We ran r2SCAN with HSE06 band edges on interstitial O (O$_{i}$) in Ag$_{2}$BaO$_{2}$ [I4$_{1}$/amd] (remark: further charges may be stable) and found that its (1−/0) CTL above the VBM is 1.67 eV, its (1−/0) CTL below the CBM is 1.39 eV, its (2−/1−) CTL above the VBM is 1.85 eV and its (2−/1−) CTL below the CBM is 1.21 eV.
When a self-trapped hole in stannite Ag2CdGeSe4 [I-42m] is calculated with r2SCAN+rVV10 (remark: no self-trapped carrier was found), the E$_{ST}$ is 0.00 eV.
When Mn hopping between interstitial positions in AlAs (charge state +2, unpaired electrons: 5) is calculated with RPA+ on r2SCAN's orbitals, the energy barrier for migration in three dimensions is 0.94 eV.
We ran HSE06 on the (0001) surface of BiTiTaO6 [P-31c] (ending in half a plane of Bi over 3 O, from the bulk band edges) and found that its E$_{vac}$ − E$_{VBM}$ is 5.31 eV.
When a (110)-oriented Au$_{3}$Ca$_{5}$ surface [I4/mcm] (terminated by Ca$_{4}$Au$_{2}$ over Au) is calculated with r2SCAN, the work function Φ is 2.99 eV.
We ran r2SCAN on a (110)-oriented ordered In$_{0.5}$Al$_{0.5}$P surface [I$\bar{4}$2d] (terminated by P over InAl) and found that its calculated surface bandgap E$_{g}$ is 1.68 eV.
We ran r2SCAN with HSE06 band edges on a Co-for-Mo substitution (CoMo) in Mo$_{3}$O$_{12}$Y$_{2}$ [Pba2] (site 4c at 0.2 0.51 0.09, in the growth that favours it most) (remark: further charges may be stable) and found that its defect formation energy at the valence band maximum (q = +1) is 3.36 eV, its defect formation energy at the valence band maximum (q = 0) is 4.69 eV, its defect formation energy at the valence band maximum (q = -1) is 6.79 eV, its defect formation energy at the valence band maximum (q = -2) is 9.86 eV and its defect formation energy at the valence band maximum (q = -3) is 14.43 eV.
We ran r2SCAN+rVV10 with HSE06 band edges on a Ni-for-Li substitution (NiLi) in LiSTl [P4/nmm] and found that its ZPL for capture of a valence-band hole (initial charge state 0) is 1.13 eV, its reorganization energy for hole capture by the q = 0 defect is 0.91 eV, its average phonon energy for hole capture in charge state 0 is 18 meV, its Huang–Rhys factor S (lower bound, hole capture, q = 0) is 51.1 and its crossing-point barrier for nonradiative multiphonon hole capture by the center in charge state 0 is 0.01 eV.
When a chemically disordered alloy of Al$_{0.933}$B$_{0.067}$N [P6$_{3}$mc] is calculated with r2SCAN, the E$_{mix}$ is 59.8 meV/atom, the solid-solution interaction parameter W is 1.922 eV per shared site, the ρ is 3.29 g/cm^3 and the (V − V$_{Vegard}$)/V$_{Vegard}$ is 0.2 %.
When a (10$\bar{1}$0)-oriented O$_{6}$Ru$_{2}$Sr surface [P6$_{3}$/mcm] (terminated by half a layer of SrO$_{2}$ over Ru) is calculated with r2SCAN, the atom-projected moment m of the Ru atoms closest to the surface is 1.16 Bohr magnetons.
When a (11$\bar{2}$)-oriented Gd$_{5}$O$_{12}$Ru$_{2}$ surface [C2/m] (terminated by O over RuO$_{4}$) is calculated with r2SCAN, the height of occupied surface states above the valence-band maximum (VBM) is 0.41 eV and the mean in-plane tensile surface stress is 1.7 N/m.
We ran HSE06 on the (101) surface of C2H2F3KO4S [P21/c] (ending in F (out of KHSF) over C (out of COF), half a plane of F, OF (out of COF), H, C, 2 O, O, KHSF, KHS (out of KHSF) and O, from the bulk band edges) and found that its E$_{vac}$ − E$_{VBM}$ is 8.37 eV.
When a neutral Rh monovacancy (VRh) in Ni$_{9}$RhTi$_{2}$ [P4/mmm] (Rh-rich) is calculated with r2SCAN, the formation energy without structural relaxation is 1.04 eV and the total magnetic moment change ΔM is 1 Bohr magnetons.
When a (11$\bar{2}$0)-oriented ordered Mg$_{0.5}$Cd$_{0.5}$Te$_{0.5}$Se$_{0.5}$ surface [R3m] (terminated by MgCdTeSe over MgCdTeSe, from the bulk band edges) is calculated with r2SCAN+rVV10, the E$_{vac}$ − E$_{VBM}$ is 5.44 eV.
We ran r2SCAN+rVV10 with HSE06 band edges on P vacancy in MgPSeS2 [C2/m] and found that its ZPL for capture of a valence-band hole (initial charge state -1) is 1.74 eV, its reorganization energy for hole capture by the q = -1 defect is 0.93 eV, its average phonon energy for hole capture in charge state -1 is 12 meV, its Huang–Rhys factor S (lower bound, hole capture, q = -1) is 76.9, its crossing-point barrier for nonradiative multiphonon hole capture by the center in charge state -1 is 0.18 eV and its emission peak energy for radiative hole capture in charge state -1 is 0.81 eV.
We ran r2SCAN on a dilute Ba solute in LaRh3Si2 [Imma] (remark: it replaces La; with a chemical potential of -2.14 eV for the replaced atom) and found that its solution enthalpy referenced to the pure solute element is -0.61 eV.